At the r2SCAN+rVV10 level, Cs$_{4}$PdPtNi$_{2}$H$_{12}$ in No. 12 (remark: doubtful: it includes the strain energy of another functional's geometry) shows an energy of mixing from Cs2PdNiH6 and Cs2PtNiH6 in the P-3m1 structure of 8.239 meV/atom.